Calculations on Mn2Co4AlSi (space group R-3m) with r2SCAN yield a polycrystalline transverse sound velocity of 4.125 km s⁻¹ and a θD from the mean sound velocity of 611.8 K.
Calculations on CaH2F4 (space group Fddd) with PBEsol yield a polycrystalline transverse sound velocity of 3.029 km s⁻¹ and a θD from the mean sound velocity of 460.4 K.
Calculations on Cd2HgZnS4 (space group Cm) with Stillinger-Weber (force field) yield a polycrystalline transverse sound velocity of 2.440 km s⁻¹ and a θD from the mean sound velocity of 282.6 K.
Calculations on LiTiNO (space group Pmmn) with PBEsol yield a polycrystalline transverse sound velocity of 5.335 km s⁻¹ and a θD from the mean sound velocity of 844.7 K.
Calculations on Zn4S2SeTe (space group Aem2) with Stillinger-Weber (force field) yield a polycrystalline transverse sound velocity of 2.709 km s⁻¹ and a θD from the mean sound velocity of 318.1 K.
Calculations on Cu2CdHfSe4 (space group Aem2) with SevenNet-0 (machine-learned potential) yield a polycrystalline transverse sound velocity of 1.217 km s⁻¹ and a θD from the mean sound velocity of 139.6 K.
With PBEsol, we obtain for Ru2Rh4CoCu (space group C222) a polycrystalline transverse sound velocity of 3.455 km s⁻¹ and a θD from the mean sound velocity of 489.0 K.
With PBEsol, we obtain for CaSbO3 (space group C2/m) a polycrystalline transverse sound velocity of 3.160 km s⁻¹ and a θD from the mean sound velocity of 443.5 K.